Computed values

Crystal, Method, Memory window [V], Log10 of the retention time in s, Log10 of the erase time in s
"threefold vacancy beside Sn and Sr in HfO2, 3 nm on 3 nm of SiO2", HSE06 defect levels and relaxation energies in a Poisson and trap-rate device model, 4.42, 7.97, -0.378